Calculated properties

Formula & System & Method & Remark & Result \\
\hline
amorphous In-Ga-Zn oxide (In:Ga:Zn = 3:1:1) & O atom (of a hydroxyl; neighbours Zn at 1.98 Å (which has 4 O), In at 2.10 Å (5 O); H at 0.973 Å; 0.97 Å from the defect) at interstitial H (charge +1; as a hydroxyl; nearest metals Zn at 2.4 Å, In at 2.6 Å, In at 2.7 Å, In at 2.8 Å and In at 3.4 Å), 1 eV broadening, energy scale calibrated to ZnO's measured peak & r2SCAN with half a core hole & such values missed their lab check; a learned potential made the glass & onset of the O K-edge absorption (where the cross-section reaches 0.25 Mb) 533.72 eV; centroid of the O K-edge absorption (over 528 to 548 eV) 539.99 eV; peak energy of the O K-edge absorption (the only peak) 538.0 eV \\
In-Ga-O in the amorphous phase (In:Ga at. ratio 1:5) & O atom (neighbours Ga at 1.81 Å (which has 4 O), Ga at 1.92 Å (3 O), In at 2.12 Å (5 O); 2.17 Å from the defect) at an O vacancy (charge 0; the missing O was bonded to 4 Ga; nearest metals Ga at 1.3 Å, Ga at 1.6 Å, Ga at 2.3 Å, Ga at 2.3 Å and Ga at 3.4 Å), 1 eV broadening, energy scale calibrated to ZnO's measured peak & LAK with a full core hole on r2SCAN geometries & such values missed their lab check; a learned potential made the glass & onset of the O K-edge absorption (where the cross-section reaches 0.25 Mb) 531.80 eV; centroid of the O K-edge absorption (over 528 to 548 eV) 538.32 eV; peak energy of the O K-edge absorption (1st of 3 peaks) 535.0 eV; peak energy of the O K-edge absorption (2nd of 3 peaks) 537.3 eV; peak energy of the O K-edge absorption (3rd of 3 peaks) 544.6 eV \\
In-Zn-O in the amorphous phase (In:Zn at. ratio 1:5) & mean spectrum of 8 random O atoms, defect-free, quenched sample 1, 1 eV broadening, energy scale calibrated to ZnO's measured peak & r2SCAN with a full core hole & such values missed their lab check; a learned potential made the glass & onset of the O K-edge absorption (where the cross-section reaches 0.25 Mb) 531.91 eV; centroid of the O K-edge absorption (over 528 to 548 eV) 538.53 eV; peak energy of the O K-edge absorption (the only peak) 534.8 eV \\
a-Ga$_{2}$O$_{3}$ & O atom (neighbours Ga at 1.86 Å (which has 4 O), Ga at 1.86 Å (4 O), Ga at 1.93 Å (4 O)), defect-free, quenched sample 6, 1 eV broadening, energy scale calibrated to ZnO's measured peak & r2SCAN with a full core hole & such values missed their lab check; a learned potential made the glass & onset of the O K-edge absorption (where the cross-section reaches 0.25 Mb) 533.44 eV; centroid of the O K-edge absorption (over 528 to 548 eV) 538.78 eV; peak energy of the O K-edge absorption (1st of 2 peaks) 534.9 eV; peak energy of the O K-edge absorption (2nd of 2 peaks) 538.0 eV \\
amorphous In-Zn oxide (In:Zn = 5:1) & O atom (neighbours In at 2.14 Å (which has 6 O), In at 2.15 Å (5 O), In at 2.15 Å (6 O), In at 2.17 Å (6 O)), defect-free, quenched sample 7, rearranged to a lower form, 1 eV broadening, energy scale calibrated to ZnO's measured peak & LAK with a full core hole on r2SCAN geometries & such values missed their lab check; a learned potential made the glass & onset of the O K-edge absorption (where the cross-section reaches 0.25 Mb) 531.89 eV; centroid of the O K-edge absorption (over 528 to 548 eV) 538.66 eV; peak energy of the O K-edge absorption (1st of 4 peaks) 533.4 eV; peak energy of the O K-edge absorption (2nd of 4 peaks) 535.8 eV; peak energy of the O K-edge absorption (3rd of 4 peaks) 538.8 eV; peak energy of the O K-edge absorption (4th of 4 peaks) 543.9 eV \\
In-Zn-O in the amorphous phase (In:Zn at. ratio 1:2) & O atom (neighbours Zn at 1.96 Å (which has 4 O), Zn at 2.00 Å (4 O), Zn at 2.12 Å (5 O), In at 2.23 Å (6 O)), defect-free, quenched sample 4, 1 eV broadening, energy scale calibrated to ZnO's measured peak & r2SCAN with half a core hole & such values missed their lab check; a learned potential made the glass & onset of the O K-edge absorption (where the cross-section reaches 0.25 Mb) 531.87 eV; centroid of the O K-edge absorption (over 528 to 548 eV) 538.43 eV; peak energy of the O K-edge absorption (1st of 2 peaks) 534.0 eV; peak energy of the O K-edge absorption (2nd of 2 peaks) 537.7 eV \\
low-density amorphous structure of InGaZnO$_{4}$ at 5.53 grams per cubic centimetre & O atom (neighbours Ga at 1.82 Å (which has 4 O), Zn at 1.95 Å (4 O), Ga at 1.96 Å (3 O); 3.04 Å from the defect) at an O vacancy (charge 0; the missing O was bonded to 1 In and 2 Ga; nearest metals Ga at 1.5 Å, In at 1.7 Å, Ga at 2.5 Å, Zn at 3.3 Å and In at 3.4 Å), 1 eV broadening, energy scale calibrated to ZnO's measured peak & LAK with a full core hole on r2SCAN geometries & such values missed their lab check; a learned potential made the glass & onset of the O K-edge absorption (where the cross-section reaches 0.25 Mb) 532.00 eV; centroid of the O K-edge absorption (over 528 to 548 eV) 538.84 eV; peak energy of the O K-edge absorption (1st of 3 peaks) 535.6 eV; peak energy of the O K-edge absorption (2nd of 3 peaks) 540.7 eV; peak energy of the O K-edge absorption (3rd of 3 peaks) 545.3 eV \\
amorphous In-Ga-Zn oxide (In:Ga:Zn = 2:1:2) & O atom (neighbours Zn at 1.91 Å (which has 4 O), Ga at 1.94 Å (5 O), Ga at 1.97 Å (5 O), Zn at 2.25 Å (5 O)), defect-free, quenched sample 6, 1 eV broadening, energy scale calibrated to ZnO's measured peak & LAK with a full core hole on r2SCAN geometries & such values missed their lab check; a learned potential made the glass & onset of the O K-edge absorption (where the cross-section reaches 0.25 Mb) 532.50 eV; centroid of the O K-edge absorption (over 528 to 548 eV) 539.12 eV; peak energy of the O K-edge absorption (1st of 3 peaks) 534.2 eV; peak energy of the O K-edge absorption (2nd of 3 peaks) 540.7 eV; peak energy of the O K-edge absorption (3rd of 3 peaks) 546.1 eV \\
Ga-Zn-O in the amorphous phase (Ga:Zn at. ratio 1:1) & O atom (neighbours Ga at 1.84 Å (which has 4 O), Ga at 1.92 Å (5 O), Zn at 1.97 Å (4 O)), defect-free, quenched sample 6, 1 eV broadening, energy scale calibrated to ZnO's measured peak & r2SCAN with a full core hole & such values missed their lab check; a learned potential made the glass & onset of the O K-edge absorption (where the cross-section reaches 0.25 Mb) 532.46 eV; centroid of the O K-edge absorption (over 528 to 548 eV) 538.77 eV; peak energy of the O K-edge absorption (1st of 3 peaks) 534.8 eV; peak energy of the O K-edge absorption (2nd of 3 peaks) 537.9 eV; peak energy of the O K-edge absorption (3rd of 3 peaks) 543.9 eV \\
amorphous In-Ga-Zn oxide (In:Ga:Zn = 1:1:4) & O atom (neighbours Ga at 1.96 Å (which has 4 O), Zn at 1.97 Å (4 O), Zn at 2.14 Å (4 O), Zn at 2.14 Å (4 O); 1.78 Å from the defect) at an O vacancy (charge +2; the missing O was bonded to 1 Ga and 3 Zn; nearest metals Ga at 1.8 Å, Zn at 2.0 Å, Zn at 2.3 Å, Zn at 2.5 Å and Ga at 2.9 Å), 1 eV broadening, energy scale calibrated to ZnO's measured peak & r2SCAN with a full core hole & such values missed their lab check; a learned potential made the glass & onset of the O K-edge absorption (where the cross-section reaches 0.25 Mb) 531.95 eV; centroid of the O K-edge absorption (over 528 to 548 eV) 538.32 eV; peak energy of the O K-edge absorption (the only peak) 533.7 eV \\
In-Ga-Zn oxide (amorphous, 10:1:1 metal atomic ratio) & O atom (neighbours In at 2.06 Å (which has 5 O), In at 2.10 Å (5 O), In at 2.17 Å (5 O); 2.54 Å from the defect) at an O vacancy (charge 0; the missing O was bonded to 3 In and 1 Ga; nearest metals Ga at 1.5 Å, In at 2.2 Å, In at 2.2 Å, In at 2.8 Å and In at 3.6 Å), 1 eV broadening, energy scale calibrated to ZnO's measured peak & r2SCAN with half a core hole & such values missed their lab check; a learned potential made the glass; the structure isn't a minimum in HSE06; includes a lasting rearrangement of the glass & onset of the O K-edge absorption (where the cross-section reaches 0.25 Mb) 530.60 eV; centroid of the O K-edge absorption (over 528 to 548 eV) 538.01 eV; peak energy of the O K-edge absorption (1st of 3 peaks) 532.0 eV; peak energy of the O K-edge absorption (2nd of 3 peaks) 535.0 eV; peak energy of the O K-edge absorption (3rd of 3 peaks) 539.9 eV \\
In-Zn-O in the amorphous phase (In:Zn at. ratio 1:3) & O atom (neighbours Zn at 1.85 Å (which has 3 O), Zn at 1.89 Å (4 O), Zn at 1.89 Å (4 O); 3.74 Å from the defect) at an O vacancy (charge 0; the missing O was bonded to 1 In and 3 Zn; nearest metals Zn at 1.8 Å, Zn at 1.9 Å, In at 2.2 Å, Zn at 2.8 Å and Zn at 3.4 Å), 1 eV broadening, energy scale calibrated to ZnO's measured peak & LAK with a full core hole on r2SCAN geometries & such values missed their lab check; a learned potential made the glass & onset of the O K-edge absorption (where the cross-section reaches 0.25 Mb) 531.60 eV; centroid of the O K-edge absorption (over 528 to 548 eV) 538.62 eV; peak energy of the O K-edge absorption (1st of 4 peaks) 534.6 eV; peak energy of the O K-edge absorption (2nd of 4 peaks) 536.8 eV; peak energy of the O K-edge absorption (3rd of 4 peaks) 540.0 eV; peak energy of the O K-edge absorption (4th of 4 peaks) 544.1 eV \\
amorphous In-Ga-Zn oxide (In:Ga:Zn = 1:2:1) & O atom (neighbours Ga at 1.83 Å (which has 4 O), Ga at 1.90 Å (5 O), Zn at 1.92 Å (4 O)), defect-free, quenched sample 5, 1 eV broadening, energy scale calibrated to ZnO's measured peak & r2SCAN with a full core hole & such values missed their lab check; a learned potential made the glass & onset of the O K-edge absorption (where the cross-section reaches 0.25 Mb) 532.44 eV; centroid of the O K-edge absorption (over 528 to 548 eV) 538.97 eV; peak energy of the O K-edge absorption (1st of 3 peaks) 534.4 eV; peak energy of the O K-edge absorption (2nd of 3 peaks) 538.3 eV; peak energy of the O K-edge absorption (3rd of 3 peaks) 545.8 eV \\
In-Ga-O in the amorphous phase (In:Ga at. ratio 3:1) & O atom (of those within 4 Å) whose 1s level changes most at an O vacancy (charge +2) & r2SCAN with a full core hole & such values missed their lab check; a learned potential made the glass; some sites aren't minima in HSE06; some sites include a lasting rearrangement of the glass & onset of the O K-edge absorption (where the cross-section reaches 0.25 Mb, with 1 eV broadening, calibrated to ZnO's measured peak, mean over 35 sites) 531.68 eV; onset of the O K-edge absorption (where the cross-section reaches 0.25 Mb, with 1 eV broadening, calibrated to ZnO's measured peak, lowest of 35 sites) 530.75 eV; onset of the O K-edge absorption (where the cross-section reaches 0.25 Mb, with 1 eV broadening, calibrated to ZnO's measured peak, highest of 35 sites) 532.60 eV; scatter (1σ) of the onset of the O K-edge absorption (over 35 sites) 0.46 eV; onset of the O K-edge absorption (where the cross-section reaches 0.25 Mb, with 1 eV broadening, calibrated to ZnO's measured peak, mean over the 7 sites where it's bonded to 2 In and 1 Ga) 531.78 eV; onset of the O K-edge absorption (where the cross-section reaches 0.25 Mb, with 1 eV broadening, calibrated to ZnO's measured peak, mean over the 6 sites where it's bonded to 2 In and 2 Ga) 532.21 eV \\
In-Ga-O in the amorphous phase (In:Ga at. ratio 1:2) & O atom (neighbours Ga at 1.85 Å (which has 4 O), Ga at 1.92 Å (4 O), In at 2.11 Å (5 O); 2.26 Å from the defect) at an O vacancy (charge +2; the missing O was bonded to 1 In and 2 Ga; nearest metals Ga at 2.0 Å, Ga at 2.3 Å, In at 2.5 Å, Ga at 2.9 Å and Ga at 3.1 Å), 1 eV broadening, energy scale calibrated to ZnO's measured peak & r2SCAN with half a core hole & such values missed their lab check; a learned potential made the glass & onset of the O K-edge absorption (where the cross-section reaches 0.25 Mb) 532.38 eV; centroid of the O K-edge absorption (over 528 to 548 eV) 538.89 eV; peak energy of the O K-edge absorption (1st of 2 peaks) 535.8 eV; peak energy of the O K-edge absorption (2nd of 2 peaks) 538.7 eV \\
In-Ga-Zn oxide (amorphous, 2:1:3 metal atomic ratio) & O atom (neighbours Zn at 1.90 Å (which has 4 O), Zn at 1.92 Å (5 O), In at 2.17 Å (6 O), Zn at 2.50 Å (5 O)), defect-free, quenched sample 1, 1 eV broadening, energy scale calibrated to ZnO's measured peak & r2SCAN with half a core hole & such values missed their lab check; a learned potential made the glass & onset of the O K-edge absorption (where the cross-section reaches 0.25 Mb) 531.10 eV; centroid of the O K-edge absorption (over 528 to 548 eV) 538.89 eV; peak energy of the O K-edge absorption (1st of 2 peaks) 534.7 eV; peak energy of the O K-edge absorption (2nd of 2 peaks) 539.0 eV \\
amorphous In-Ga-Zn oxide (In:Ga:Zn = 3:2:1) & O atom (neighbours Ga at 1.86 Å (which has 4 O), Zn at 1.92 Å (4 O), In at 2.15 Å (5 O); 2.91 Å from the defect) at an O vacancy (charge 0; the missing O was bonded to 3 In; nearest metals In at 1.7 Å, In at 2.0 Å, In at 2.3 Å, Ga at 3.0 Å and Ga at 3.5 Å), 1 eV broadening, energy scale calibrated to ZnO's measured peak & r2SCAN with half a core hole & such values missed their lab check; a learned potential made the glass & onset of the O K-edge absorption (where the cross-section reaches 0.25 Mb) 531.21 eV; centroid of the O K-edge absorption (over 528 to 548 eV) 538.86 eV; peak energy of the O K-edge absorption (1st of 3 peaks) 535.6 eV; peak energy of the O K-edge absorption (2nd of 3 peaks) 536.7 eV; peak energy of the O K-edge absorption (3rd of 3 peaks) 544.1 eV \\
In-Ga-O in the amorphous phase (In:Ga at. ratio 1:1) & O atom (neighbours Ga at 1.88 Å (which has 4 O), In at 2.08 Å (5 O), In at 2.18 Å (5 O)), defect-free, quenched sample 6, 1 eV broadening, energy scale calibrated to ZnO's measured peak & r2SCAN with half a core hole & such values missed their lab check; a learned potential made the glass & onset of the O K-edge absorption (where the cross-section reaches 0.25 Mb) 532.21 eV; centroid of the O K-edge absorption (over 528 to 548 eV) 538.70 eV; peak energy of the O K-edge absorption (1st of 3 peaks) 534.0 eV; peak energy of the O K-edge absorption (2nd of 3 peaks) 536.4 eV; peak energy of the O K-edge absorption (3rd of 3 peaks) 539.2 eV \\
In-Ga-Zn oxide (amorphous, 1:3:6 metal atomic ratio) & random O atom, defect-free & r2SCAN with half a core hole & such values missed their lab check; a learned potential made the glass & onset of the O K-edge absorption (where the cross-section reaches 0.25 Mb, with 1 eV broadening, calibrated to ZnO's measured peak, mean over the 9 sites where it's bonded to 1 Ga and 2 Zn) 532.18 eV; onset of the O K-edge absorption (where the cross-section reaches 0.25 Mb, with 1 eV broadening, calibrated to ZnO's measured peak, mean over the 9 sites where it's bonded to 1 Ga and 3 Zn) 532.49 eV; onset of the O K-edge absorption (where the cross-section reaches 0.25 Mb, with 1 eV broadening, calibrated to ZnO's measured peak, mean over the 3 sites where it's bonded to 1 In and 2 Ga) 532.58 eV; onset of the O K-edge absorption (where the cross-section reaches 0.25 Mb, with 1 eV broadening, calibrated to ZnO's measured peak, mean over the 6 sites where it's bonded to 1 In, 1 Ga and 1 Zn) 531.95 eV; onset of the O K-edge absorption (where the cross-section reaches 0.25 Mb, with 1 eV broadening, calibrated to ZnO's measured peak, mean over the 7 sites where it's bonded to 1 In, 1 Ga and 2 Zn) 531.98 eV; onset of the O K-edge absorption (where the cross-section reaches 0.25 Mb, with 1 eV broadening, calibrated to ZnO's measured peak, mean over the 3 sites where it's bonded to 1 In and 2 Zn) 531.44 eV \\
amorphous Ga-Zn oxide (Ga:Zn = 5:1) & O atom (neighbours Ga at 1.86 Å (which has 5 O), Ga at 1.87 Å (5 O), Ga at 2.06 Å (5 O), Zn at 2.43 Å (5 O)), defect-free, quenched sample 5, 1 eV broadening, energy scale calibrated to ZnO's measured peak & r2SCAN with a full core hole & such values missed their lab check; a learned potential made the glass & onset of the O K-edge absorption (where the cross-section reaches 0.25 Mb) 532.49 eV; centroid of the O K-edge absorption (over 528 to 548 eV) 539.03 eV; peak energy of the O K-edge absorption (1st of 2 peaks) 534.0 eV; peak energy of the O K-edge absorption (2nd of 2 peaks) 540.9 eV \\
Ga-Zn-O in the amorphous phase (Ga:Zn at. ratio 2:1) & O atom (neighbours Ga at 1.81 Å (which has 4 O), Zn at 1.84 Å (4 O), Zn at 1.95 Å (4 O)), defect-free, quenched sample 5, 1 eV broadening, energy scale calibrated to ZnO's measured peak & r2SCAN with a full core hole & such values missed their lab check; a learned potential made the glass & onset of the O K-edge absorption (where the cross-section reaches 0.25 Mb) 532.57 eV; centroid of the O K-edge absorption (over 528 to 548 eV) 538.79 eV; peak energy of the O K-edge absorption (1st of 3 peaks) 535.7 eV; peak energy of the O K-edge absorption (2nd of 3 peaks) 541.4 eV; peak energy of the O K-edge absorption (3rd of 3 peaks) 543.9 eV \\
In-Ga-Zn oxide (amorphous, 5:1:3 metal atomic ratio) & O atom (neighbours Ga at 1.81 Å (which has 4 O), In at 2.10 Å (6 O), In at 2.27 Å (5 O); 3.37 Å from the defect) at an O vacancy (charge 0; the missing O was bonded to 4 In; nearest metals In at 1.8 Å, In at 1.9 Å, In at 1.9 Å, In at 3.6 Å and In at 3.7 Å), 1 eV broadening, energy scale calibrated to ZnO's measured peak & LAK with a full core hole on r2SCAN geometries & such values missed their lab check; a learned potential made the glass & onset of the O K-edge absorption (where the cross-section reaches 0.25 Mb) 531.66 eV; centroid of the O K-edge absorption (over 528 to 548 eV) 538.38 eV; peak energy of the O K-edge absorption (1st of 2 peaks) 533.6 eV; peak energy of the O K-edge absorption (2nd of 2 peaks) 537.9 eV \\
In-Zn-O in the amorphous phase (In:Zn at. ratio 2:1) & O atom (neighbours Zn at 1.96 Å (which has 4 O), Zn at 2.00 Å (5 O), In at 2.14 Å (4 O), In at 2.42 Å (6 O)), defect-free, quenched sample 7, 1 eV broadening, energy scale calibrated to ZnO's measured peak & LAK with a full core hole on r2SCAN geometries & such values missed their lab check; a learned potential made the glass & onset of the O K-edge absorption (where the cross-section reaches 0.25 Mb) 531.42 eV; centroid of the O K-edge absorption (over 528 to 548 eV) 538.17 eV; peak energy of the O K-edge absorption (1st of 3 peaks) 534.0 eV; peak energy of the O K-edge absorption (2nd of 3 peaks) 537.9 eV; peak energy of the O K-edge absorption (3rd of 3 peaks) 540.3 eV \\
In-Ga-Zn oxide (amorphous, 2:3:1 metal atomic ratio) & O atom (neighbours Ga at 1.83 Å (which has 4 O), Ga at 1.94 Å (5 O), Zn at 2.25 Å (5 O), In at 2.38 Å (6 O); 2.39 Å from the defect) at an O vacancy (charge +2; the missing O was bonded to 2 Ga and 1 Zn; nearest metals Zn at 1.6 Å, Ga at 2.4 Å, Ga at 2.7 Å, Zn at 3.5 Å and Ga at 3.5 Å), 1 eV broadening, energy scale calibrated to ZnO's measured peak & LAK with a full core hole on r2SCAN geometries & such values missed their lab check; a learned potential made the glass & onset of the O K-edge absorption (where the cross-section reaches 0.25 Mb) 532.15 eV; centroid of the O K-edge absorption (over 528 to 548 eV) 538.57 eV; peak energy of the O K-edge absorption (1st of 3 peaks) 534.4 eV; peak energy of the O K-edge absorption (2nd of 3 peaks) 537.4 eV; peak energy of the O K-edge absorption (3rd of 3 peaks) 544.1 eV \\
amorphous In-Zn oxide (In:Zn = 1:1) & O atom (neighbours In at 2.08 Å (which has 5 O), In at 2.12 Å (6 O), In at 2.12 Å (6 O)), defect-free, quenched sample 5, 1 eV broadening, energy scale calibrated to ZnO's measured peak & LAK with a full core hole on r2SCAN geometries & such values missed their lab check; a learned potential made the glass & onset of the O K-edge absorption (where the cross-section reaches 0.25 Mb) 531.16 eV; centroid of the O K-edge absorption (over 528 to 548 eV) 537.76 eV; peak energy of the O K-edge absorption (1st of 2 peaks) 533.2 eV; peak energy of the O K-edge absorption (2nd of 2 peaks) 537.1 eV \\
amorphous In-Ga-Zn oxide (In:Ga:Zn = 1:1:2) & O atom (neighbours Ga at 1.89 Å (which has 4 O), Zn at 2.01 Å (4 O), Zn at 2.03 Å (5 O), In at 2.12 Å (6 O)), defect-free, quenched sample 6, 1 eV broadening, energy scale calibrated to ZnO's measured peak & r2SCAN with half a core hole & such values missed their lab check; a learned potential made the glass & onset of the O K-edge absorption (where the cross-section reaches 0.25 Mb) 532.21 eV; centroid of the O K-edge absorption (over 528 to 548 eV) 539.17 eV; peak energy of the O K-edge absorption (the only peak) 536.2 eV \\
In-Ga-Zn oxide (amorphous, 1:4:1 metal atomic ratio) & O atom (neighbours Ga at 1.81 Å (which has 5 O), Ga at 1.91 Å (5 O), Zn at 1.94 Å (5 O)), defect-free, quenched sample 4, 1 eV broadening, energy scale calibrated to ZnO's measured peak & r2SCAN with a full core hole & such values missed their lab check; a learned potential made the glass & onset of the O K-edge absorption (where the cross-section reaches 0.25 Mb) 532.65 eV; centroid of the O K-edge absorption (over 528 to 548 eV) 538.61 eV; peak energy of the O K-edge absorption (1st of 3 peaks) 534.0 eV; peak energy of the O K-edge absorption (2nd of 3 peaks) 537.0 eV; peak energy of the O K-edge absorption (3rd of 3 peaks) 540.5 eV \\
amorphous Ga-Zn oxide (Ga:Zn = 1:2) & O atom (neighbours Zn at 1.91 Å (which has 4 O), Zn at 1.96 Å (3 O), Zn at 2.00 Å (4 O), Zn at 2.14 Å (4 O); 2.91 Å from the defect) at an O vacancy (charge +2; the missing O was bonded to 3 Zn; nearest metals Zn at 1.8 Å, Zn at 1.9 Å, Ga at 3.0 Å, Ga at 3.1 Å and Ga at 3.2 Å), 1 eV broadening, energy scale calibrated to ZnO's measured peak & LAK with a full core hole on r2SCAN geometries & such values missed their lab check; a learned potential made the glass; includes a lasting rearrangement of the glass & onset of the O K-edge absorption (where the cross-section reaches 0.25 Mb) 531.81 eV; centroid of the O K-edge absorption (over 528 to 548 eV) 538.57 eV; peak energy of the O K-edge absorption (1st of 4 peaks) 534.2 eV; peak energy of the O K-edge absorption (2nd of 4 peaks) 537.9 eV; peak energy of the O K-edge absorption (3rd of 4 peaks) 541.9 eV; peak energy of the O K-edge absorption (4th of 4 peaks) 544.7 eV \\
Ga-Zn-O in the amorphous phase (Ga:Zn at. ratio 1:5) & O atom (of a hydroxyl; neighbours Zn at 1.97 Å (which has 4 O), Zn at 1.98 Å (4 O), Zn at 2.46 Å (5 O); H at 0.971 Å; 0.97 Å from the defect) at interstitial H (charge +1; as a hydroxyl; nearest metals Zn at 2.3 Å, Zn at 2.3 Å, Zn at 2.5 Å, Zn at 2.6 Å and Zn at 2.6 Å), 1 eV broadening, energy scale calibrated to ZnO's measured peak & LAK with a full core hole on r2SCAN geometries & such values missed their lab check; a learned potential made the glass & onset of the O K-edge absorption (where the cross-section reaches 0.25 Mb) 533.44 eV; centroid of the O K-edge absorption (over 528 to 548 eV) 539.38 eV; peak energy of the O K-edge absorption (1st of 2 peaks) 538.0 eV; peak energy of the O K-edge absorption (2nd of 2 peaks) 544.1 eV \\
In-Ga-Zn oxide (amorphous, 1:3:2 metal atomic ratio) & O atom (neighbours Ga at 1.80 Å (which has 4 O), Zn at 1.94 Å (4 O), Zn at 1.98 Å (4 O)), defect-free, quenched sample 8, 1 eV broadening, energy scale calibrated to ZnO's measured peak & LAK with a full core hole on r2SCAN geometries & such values missed their lab check; a learned potential made the glass & onset of the O K-edge absorption (where the cross-section reaches 0.25 Mb) 532.04 eV; centroid of the O K-edge absorption (over 528 to 548 eV) 538.37 eV; peak energy of the O K-edge absorption (1st of 2 peaks) 535.3 eV; peak energy of the O K-edge absorption (2nd of 2 peaks) 542.2 eV \\